DFT results

Formula; System; Functional; Remark; Result
non-crystalline In–Ga–Zn oxide with [In]:[Ga]:[Zn] = 1:2:1; "O atom (bonded to 2 Ga and 1 Zn; 2.97 Å from the defect) at interstitial H (charge -1; as H on metal; nearest metals Zn at 1.6 Å, In at 2.2 Å, Ga at 2.2 Å, Ga at 3.3 Å and Zn at 3.6 Å)"; r²SCAN; "such values missed their lab check; a learned potential made the glass; usually not the lowest form at this charge; includes a lasting rearrangement of the glass"; "NQCC C_Q for ¹⁷O 3.30 MHz; asymmetry parameter of the nuclear quadrupole interaction 0.69"
amorphous In-Zn oxide (In:Zn = 1:1); "O atom (neighbours Zn at 1.93 Å (which has 4 O), Zn at 1.96 Å (2 O), Zn at 1.97 Å (5 O), In at 2.12 Å (5 O); 3.06 Å from the defect) at an O vacancy (charge 0; the missing O was bonded to 1 In and 3 Zn; nearest metals Zn at 1.4 Å, Zn at 1.8 Å, Zn at 1.9 Å, In at 2.3 Å and Zn at 3.0 Å)"; HSE06 on r2SCAN geometries; "such values missed their lab check; a learned potential made the glass; the sign means little, as η is near 1"; "NQCC C_Q for ¹⁷O -1.28 MHz; asymmetry parameter of the nuclear quadrupole interaction 0.97"
non-crystalline In–Ga–Zn oxide with [In]:[Ga]:[Zn] = 1:1:4; O atom (bonded to 1 In, 1 Ga and 2 Zn at 1.84 to 2.28 Å), pristine, quenched model 2; HSE06 on r2SCAN geometries; "such values missed their lab check; a learned potential made the glass"; NQCC C_Q for ¹⁷O 3.08 MHz
the gas-phase dissociation PH(NMe2) → PH + NMe2; -; CCSD(T)//ωB97X-D3(BJ); not checked against measurements; bond dissociation energy D_0 2.90 eV